Relaxed structures from a DFT study of Cr on Ga's site at the Ga core of the Lomer edge dislocation in GaAs (F-43m)

They can include metastable forms and reference structures, such as a clean host or a free molecule. Learned potentials proposed many of the starting structures, and made any amorphous part.

The defect in the dipole's cell (As280CrGa279, charge +1, net moment 2 μB), relaxed in r2SCAN:
560
Lattice="19.9079 -20.1493 -2.0116 19.9108 20.1493 1.9971 0 0 16.0337" pbc="T T T"
Ga 19.947 -18.003 -0.008
As 22.041 -16.565 -0.009
As 18.071 -16.511 -0.008
Ga 20.443 -12.252 -0.009
Ga 24.435 -12.286 -0.01
Ga 16.548 -12.142 -0.007
Ga 12.632 -11.977 -0.006
As 26.509 -10.88 -0.01
As 18.534 -10.755 -0.007
As 22.457 -10.817 -0.01
As 10.616 -10.67 -0.005
As 14.64 -10.678 -0.007
Ga 8.636 -6.67 -0.003
Ga 12.61 -6.676 -0.007
Ga 16.514 -6.567 -0.007
Ga 20.39 -6.493 -0.009
Ga 24.388 -6.472 -0.01
Ga 28.473 -6.377 -0.011
Ga 32.584 -6.377 -0.012
As 10.627 -5.363 -0.004
As 6.73 -5.222 -0.002
As 14.516 -5.227 -0.005
As 18.383 -5.059 -0.007
As 22.33 -5.034 -0.009
As 26.363 -4.975 -0.011
As 34.695 -4.975 -0.012
As 30.528 -4.853 -0.011
Ga 9.396 -1.254 -0.003
Ga 11.864 -1.199 -0.004
Cr 15.455 -0.867 -0.003
Ga 5.556 -0.819 -0.001
Ga 19.65 -0.766 -0.008
Ga 1.541 -0.742 -0.001
Ga 23.715 -0.702 -0.009
Ga 37.323 -0.697 -0.014
Ga 27.814 -0.619 -0.011
Ga 33.231 -0.618 -0.013
As 16.203 -2.219 1.938
As 19.553 -19.403 1.997
Ga 18.291 -15.096 1.996
Ga 22.257 -15.143 1.996
As 20.328 -13.674 1.996
As 24.345 -13.739 1.995
As 16.475 -13.518 1.997
Ga 18.539 -9.364 1.997
Ga 22.465 -9.374 1.996
Ga 26.503 -9.392 1.995
Ga 30.525 -9.399 1.994
Ga 10.618 -9.328 1.999
Ga 14.634 -9.334 1.997
As 8.61 -8.013 2.001
As 12.63 -8.016 1.998
As 16.585 -7.936 1.997
As 20.482 -7.909 1.998
As 24.469 -7.93 1.995
As 28.514 -7.873 1.994
Ga 10.643 -4.024 1.993
Ga 6.846 -3.859 2
Ga 14.437 -3.84 1.984
Ga 18.203 -3.665 2.01
Ga 22.146 -3.602 1.995
Ga 26.227 -3.519 1.993
Ga 34.832 -3.519 1.992
Ga 30.529 -3.359 1.992
As 8.811 -2.519 2.007
As 12.469 -2.5 1.999
As 5.124 -2.211 2.002
As 20.065 -2.162 1.996
As 24.066 -2.118 1.995
As 36.993 -2.116 1.99
As 28.226 -2.02 1.993
As 32.83 -2.021 1.992
Ga 8.175 1.914 2.006
Ga 12.953 1.97 2.011
Ga 4.051 2.099 2.004
Ga 17.121 2.059 1.976
Ga 21.175 2.135 1.99
Ga 25.121 2.205 1.994
Ga 35.921 2.208 1.99
Ga 28.788 2.684 1.993
Ga 32.256 2.684 1.991
As 10.572 3.147 2.015
As 6.235 3.469 2.001
As 14.956 3.466 2.003
As 19.06 3.545 1.979
As 23.054 3.63 1.994
As 26.763 3.934 1.993
As 34.279 3.935 1.991
As 30.522 4.281 1.992
Ga 8.597 7.728 2.002
Ga 12.627 7.722 2.001
Ga 16.703 7.86 1.998
Ga 20.693 7.891 1.996
Ga 24.593 8.007 1.995
Ga 28.51 8.174 1.993
As 10.614 9.248 2.001
As 14.627 9.264 1.999
As 18.683 9.331 1.998
As 22.604 9.39 1.996
As 26.502 9.473 1.995
Ga 24.64 13.586 1.996
Ga 16.765 13.68 1.999
Ga 20.771 13.672 1.998
As 18.824 15.122 1.998
As 22.786 15.113 1.997
Ga 19.949 -18.003 4.001
As 22.043 -16.566 4
As 18.072 -16.511 4
Ga 20.443 -12.252 4.001
Ga 24.435 -12.286 4
Ga 16.547 -12.142 4.002
Ga 12.632 -11.977 4.003
As 26.509 -10.88 4
As 18.534 -10.756 4.002
As 22.457 -10.817 4
As 10.616 -10.669 4.004
As 14.639 -10.677 4.002
Ga 8.636 -6.666 4.001
Ga 12.612 -6.665 3.994
Ga 16.509 -6.567 4
Ga 20.389 -6.49 4.005
Ga 24.385 -6.47 3.999
Ga 28.472 -6.376 3.997
Ga 32.584 -6.377 3.996
As 10.627 -5.356 4
As 6.729 -5.221 4.005
As 14.521 -5.212 3.993
As 18.377 -5.059 4.014
As 22.328 -5.031 4
As 26.361 -4.974 3.998
As 34.695 -4.975 3.996
As 30.528 -4.853 3.997
Ga 9.405 -1.236 4.01
Ga 11.842 -1.234 4.007
Ga 5.552 -0.821 4.009
Ga 15.685 -0.827 3.964
Ga 19.697 -0.752 3.994
Ga 1.538 -0.742 4.008
Ga 23.729 -0.699 3.998
Ga 37.322 -0.697 3.995
Ga 27.819 -0.619 3.998
Ga 33.232 -0.618 3.996
As 7.75 0.526 4.007
As 13.48 0.542 3.981
As 3.676 0.695 4.008
As 17.557 0.69 3.996
As 21.585 0.742 3.998
As 25.622 0.819 3.999
As 35.428 0.82 3.994
As 29.281 1.346 3.997
As 31.768 1.347 3.996
Ga 10.597 4.658 4.019
Ga 6.401 4.911 4.008
Ga 14.819 4.911 4.003
Ga 18.864 4.982 3.989
Ga 22.844 5.047 3.998
Ga 26.676 5.307 3.997
Ga 34.371 5.307 3.995
Ga 30.524 5.58 3.996
As 8.57 6.228 4.011
As 12.643 6.219 4.007
As 16.788 6.405 4.002
As 20.798 6.457 3.994
As 24.659 6.629 3.998
As 28.514 6.84 3.997
As 32.534 6.84 3.996
Ga 14.641 10.755 4.003
Ga 18.684 10.778 4.002
Ga 22.606 10.785 4
Ga 26.514 10.819 3.999
As 16.677 12.219 4.003
As 20.668 12.247 4.001
As 24.561 12.216 4
As 12.631 12.275 4.004
Ga 22.982 16.524 4.001
Ga 19.012 16.554 4.002
As 21.095 18.002 4.001
As 19.553 -19.404 6.005
Ga 18.291 -15.096 6.005
Ga 22.259 -15.143 6.004
As 20.329 -13.674 6.004
As 24.348 -13.741 6.002
As 16.476 -13.518 6.006
Ga 18.537 -9.362 6.005
Ga 22.463 -9.373 6.005
Ga 26.501 -9.389 6.002
Ga 30.526 -9.398 6.001
Ga 10.62 -9.322 6.005
Ga 14.631 -9.332 6.006
As 8.61 -8.009 6.007
As 12.632 -8.006 6.002
As 16.582 -7.933 6.006
As 20.479 -7.907 6.009
As 24.466 -7.928 6.003
As 28.513 -7.872 6.002
Ga 10.617 -4.027 6.006
Ga 6.84 -3.861 6.01
Ga 14.395 -3.862 6.004
Ga 18.167 -3.628 6.002
Ga 22.136 -3.598 6.003
Ga 26.224 -3.519 6.002
Ga 34.83 -3.519 6
Ga 30.528 -3.36 6.001
As 8.791 -2.514 6.01
As 12.446 -2.514 6.011
As 5.117 -2.213 6.012
As 16.116 -2.211 5.991
As 20.053 -2.15 6.004
As 24.061 -2.117 6.003
As 36.991 -2.116 5.999
As 28.224 -2.021 6.002
As 32.829 -2.021 6
Ga 8.187 1.912 6.01
Ga 13.046 1.906 6.001
Ga 4.054 2.098 6.012
Ga 17.169 2.091 6.003
Ga 21.19 2.14 6.003
Ga 25.129 2.206 6.004
Ga 35.922 2.207 5.998
Ga 28.791 2.684 6.002
Ga 32.258 2.684 6
As 10.612 3.11 6.008
As 6.241 3.465 6.01
As 14.987 3.464 6.007
As 19.092 3.574 6.004
As 23.066 3.635 6.004
As 26.769 3.936 6.003
As 34.281 3.935 6
As 30.525 4.281 6.001
Ga 8.597 7.728 6.014
Ga 12.63 7.722 6.01
Ga 16.706 7.86 6.007
Ga 20.692 7.886 6.001
Ga 24.593 8.006 6.003
Ga 28.51 8.174 6.002
As 10.616 9.247 6.01
As 14.629 9.264 6.008
As 18.685 9.331 6.006
As 22.602 9.387 6.002
As 26.502 9.473 6.003
Ga 24.64 13.586 6.003
Ga 16.765 13.68 6.007
Ga 20.771 13.671 6.006
As 18.823 15.122 6.006
As 22.785 15.112 6.005
Ga 19.949 -18.004 8.009
As 22.043 -16.567 8.008
As 18.072 -16.512 8.009
Ga 20.442 -12.252 8.008
Ga 24.436 -12.287 8.006
Ga 16.547 -12.141 8.01
Ga 12.63 -11.975 8.011
As 26.509 -10.88 8.004
As 18.533 -10.755 8.009
As 22.457 -10.819 8.007
As 10.618 -10.663 8.012
As 14.638 -10.676 8.01
Ga 8.63 -6.669 8.013
Ga 12.604 -6.67 8.01
Ga 16.507 -6.565 8.01
Ga 20.376 -6.478 8.008
Ga 24.382 -6.469 8.007
Ga 28.47 -6.376 8.005
Ga 32.583 -6.377 8.005
As 10.619 -5.359 8.012
As 6.723 -5.223 8.015
As 14.513 -5.222 8.011
As 18.36 -5.036 8.009
As 22.322 -5.028 8.008
As 26.359 -4.973 8.006
As 34.694 -4.975 8.004
As 30.527 -4.853 8.005
Ga 9.399 -1.238 8.014
Ga 11.833 -1.24 8.014
Ga 5.552 -0.821 8.015
Ga 15.675 -0.82 8.01
Ga 1.538 -0.742 8.016
Ga 19.695 -0.747 8.009
Ga 23.73 -0.699 8.008
Ga 37.322 -0.698 8.003
Ga 27.82 -0.619 8.006
Ga 33.232 -0.619 8.004
As 7.75 0.528 8.014
As 13.482 0.529 8.012
As 3.676 0.695 8.016
As 17.556 0.69 8.01
As 21.587 0.743 8.009
As 25.623 0.819 8.008
As 35.429 0.819 8.002
As 29.282 1.346 8.005
As 31.769 1.347 8.005
Ga 10.614 4.636 8.013
Ga 6.406 4.909 8.014
Ga 14.824 4.907 8.012
Ga 18.877 4.999 8.01
Ga 22.849 5.05 8.009
Ga 26.679 5.308 8.007
Ga 34.372 5.307 8.004
Ga 30.526 5.58 8.005
As 8.581 6.216 8.013
As 12.649 6.214 8.012
As 16.791 6.406 8.012
As 20.809 6.468 8.011
As 24.663 6.632 8.008
As 28.517 6.842 8.007
As 32.535 6.84 8.005
Ga 14.642 10.755 8.012
Ga 18.685 10.777 8.011
Ga 22.604 10.782 8.008
Ga 26.513 10.821 8.006
As 16.678 12.219 8.011
As 20.668 12.247 8.01
As 24.559 12.215 8.007
As 12.632 12.275 8.012
Ga 22.977 16.524 8.01
Ga 19.01 16.553 8.01
As 21.091 18.002 8.009
As 19.553 -19.404 10.013
Ga 18.29 -15.096 10.013
Ga 22.257 -15.143 10.012
As 20.327 -13.674 10.012
As 24.346 -13.74 10.01
As 16.475 -13.518 10.014
Ga 18.537 -9.362 10.014
Ga 22.463 -9.373 10.009
Ga 26.503 -9.392 10.009
Ga 30.525 -9.398 10.008
Ga 10.62 -9.322 10.018
Ga 14.632 -9.331 10.014
As 8.61 -8.008 10.02
As 12.632 -8.006 10.019
As 16.582 -7.933 10.014
As 20.479 -7.907 10.008
As 24.467 -7.929 10.01
As 28.513 -7.873 10.009
Ga 10.616 -4.027 10.018
Ga 6.84 -3.862 10.019
Ga 14.394 -3.863 10.017
Ga 18.167 -3.628 10.016
Ga 22.136 -3.598 10.012
Ga 26.224 -3.519 10.011
Ga 34.83 -3.519 10.009
Ga 30.528 -3.36 10.009
As 8.79 -2.513 10.017
As 12.446 -2.514 10.018
As 5.117 -2.213 10.019
As 16.115 -2.211 10.029
As 20.053 -2.149 10.014
As 24.061 -2.117 10.012
As 36.991 -2.116 10.007
As 28.224 -2.021 10.011
As 32.829 -2.021 10.008
Ga 8.187 1.912 10.017
Ga 13.046 1.906 10.023
Ga 4.054 2.098 10.02
Ga 17.169 2.091 10.015
Ga 21.19 2.14 10.015
Ga 25.128 2.206 10.013
Ga 35.922 2.207 10.007
Ga 28.791 2.684 10.01
Ga 32.258 2.683 10.009
As 10.612 3.11 10.018
As 6.241 3.465 10.017
As 14.987 3.464 10.017
As 19.092 3.574 10.017
As 23.066 3.635 10.014
As 26.768 3.935 10.01
As 34.281 3.934 10.008
As 30.525 4.28 10.009
Ga 8.596 7.728 10.012
Ga 12.63 7.723 10.015
Ga 16.706 7.861 10.016
Ga 20.693 7.887 10.019
Ga 24.594 8.009 10.013
Ga 28.512 8.178 10.01
As 10.615 9.247 10.015
As 14.63 9.265 10.016
As 18.686 9.331 10.017
As 22.603 9.389 10.016
As 26.504 9.477 10.012
Ga 24.637 13.584 10.012
Ga 16.764 13.679 10.016
Ga 20.77 13.671 10.015
As 18.822 15.122 10.014
As 22.782 15.111 10.014
Ga 19.947 -18.003 12.017
As 22.041 -16.566 12.016
As 18.071 -16.511 12.017
Ga 20.443 -12.252 12.016
Ga 24.434 -12.286 12.014
Ga 16.547 -12.142 12.017
Ga 12.631 -11.976 12.019
As 26.509 -10.88 12.013
As 18.534 -10.756 12.017
As 22.456 -10.817 12.013
As 10.616 -10.669 12.019
As 14.639 -10.677 12.017
Ga 8.636 -6.666 12.027
Ga 12.612 -6.664 12.026
Ga 16.509 -6.567 12.019
Ga 20.388 -6.49 12.012
Ga 24.386 -6.471 12.014
Ga 28.472 -6.377 12.014
Ga 32.583 -6.377 12.013
As 10.626 -5.355 12.025
As 6.729 -5.22 12.026
As 14.521 -5.212 12.028
As 18.376 -5.057 12.006
As 22.328 -5.031 12.015
As 26.361 -4.974 12.015
As 34.695 -4.975 12.013
As 30.527 -4.853 12.014
Ga 9.406 -1.235 12.017
Ga 11.842 -1.233 12.019
Ga 5.553 -0.821 12.022
Ga 19.696 -0.752 12.023
Ga 1.539 -0.742 12.024
Ga 23.729 -0.7 12.017
Ga 37.322 -0.698 12.011
Ga 27.819 -0.619 12.015
Ga 33.232 -0.619 12.012
As 7.751 0.527 12.02
As 13.48 0.543 12.043
As 3.677 0.695 12.024
As 17.556 0.691 12.024
As 21.585 0.742 12.02
As 25.621 0.819 12.017
As 35.429 0.819 12.011
As 29.281 1.346 12.014
As 31.768 1.346 12.013
Ga 10.597 4.659 12.006
Ga 6.401 4.91 12.02
Ga 14.819 4.912 12.02
Ga 18.864 4.983 12.031
Ga 22.844 5.048 12.02
Ga 26.677 5.308 12.014
Ga 34.371 5.307 12.012
Ga 30.524 5.58 12.013
As 8.57 6.228 12.015
As 12.643 6.219 12.017
As 16.788 6.406 12.021
As 20.798 6.458 12.026
As 24.66 6.63 12.017
As 28.515 6.841 12.013
As 32.534 6.84 12.012
Ga 14.641 10.755 12.02
Ga 18.684 10.778 12.021
Ga 22.606 10.786 12.019
Ga 26.514 10.822 12.017
As 16.677 12.219 12.02
As 20.668 12.247 12.019
As 24.561 12.218 12.018
As 12.631 12.275 12.02
Ga 22.978 16.524 12.018
Ga 19.01 16.553 12.019
As 21.092 18.002 12.018
Ga 15.684 -0.828 12.058
As 19.554 -19.404 14.022
Ga 18.29 -15.096 14.021
Ga 22.257 -15.143 14.02
As 20.327 -13.674 14.02
As 24.344 -13.739 14.019
As 16.475 -13.518 14.022
Ga 18.539 -9.364 14.021
Ga 22.465 -9.374 14.018
Ga 26.503 -9.392 14.018
Ga 30.525 -9.399 14.018
Ga 10.618 -9.328 14.024
Ga 14.634 -9.334 14.022
As 8.61 -8.012 14.027
As 12.63 -8.016 14.023
As 16.585 -7.936 14.022
As 20.482 -7.909 14.018
As 24.469 -7.93 14.018
As 28.513 -7.873 14.018
Ga 10.642 -4.024 14.032
Ga 6.848 -3.859 14.032
Ga 14.435 -3.841 14.038
Ga 18.202 -3.664 14.011
Ga 22.146 -3.604 14.02
Ga 26.227 -3.52 14.02
Ga 34.832 -3.519 14.017
Ga 30.529 -3.36 14.018
As 8.811 -2.517 14.02
As 12.468 -2.5 14.03
As 5.125 -2.211 14.028
As 20.065 -2.161 14.022
As 24.065 -2.118 14.021
As 36.993 -2.116 14.016
As 28.225 -2.021 14.019
As 32.83 -2.022 14.017
Ga 8.175 1.915 14.022
Ga 12.952 1.972 14.01
Ga 4.051 2.099 14.028
Ga 17.121 2.059 14.044
Ga 21.175 2.136 14.027
Ga 25.121 2.206 14.021
Ga 35.92 2.207 14.015
Ga 28.787 2.684 14.018
Ga 32.255 2.684 14.018
As 10.572 3.148 14.009
As 6.235 3.468 14.026
As 14.956 3.467 14.02
As 19.06 3.546 14.041
As 23.054 3.631 14.024
As 26.763 3.934 14.018
As 34.279 3.934 14.017
As 30.522 4.28 14.017
Ga 8.596 7.728 14.023
Ga 12.627 7.722 14.023
Ga 16.703 7.861 14.025
Ga 20.693 7.891 14.024
Ga 24.593 8.008 14.02
Ga 28.51 8.174 14.018
As 10.614 9.248 14.024
As 14.627 9.264 14.024
As 18.683 9.331 14.025
As 22.604 9.391 14.022
As 26.503 9.474 14.02
Ga 24.641 13.587 14.023
Ga 16.764 13.68 14.024
Ga 20.771 13.672 14.023
As 18.823 15.122 14.023
As 22.785 15.112 14.022
As 16.2 -2.218 14.085
As 7.761 0.528 16.031
As 17.427 0.566 16.026
As 3.679 0.696 16.032
As 13.402 0.668 16.027
As 21.551 0.728 16.026
As 25.61 0.817 16.024
As 35.428 0.819 16.019
As 29.277 1.347 16.022
As 31.765 1.346 16.021
Ga 10.598 4.657 16.029
Ga 6.4 4.911 16.03
Ga 14.813 4.907 16.028
Ga 18.867 4.995 16.027
Ga 22.843 5.05 16.026
Ga 26.676 5.307 16.023
Ga 34.371 5.307 16.02
Ga 30.524 5.58 16.021
As 8.57 6.227 16.03
As 12.641 6.22 16.029
As 16.783 6.404 16.029
As 20.801 6.464 16.027
As 24.66 6.63 16.024
As 28.514 6.84 16.022
As 32.534 6.839 16.02
Ga 14.64 10.755 16.029
Ga 18.684 10.779 16.028
Ga 22.606 10.786 16.026
Ga 26.513 10.819 16.024
As 16.677 12.219 16.028
As 20.668 12.248 16.027
As 24.561 12.216 16.026
As 12.631 12.275 16.029
Ga 22.983 16.525 16.026
Ga 19.013 16.554 16.027
As 21.096 18.002 16.026
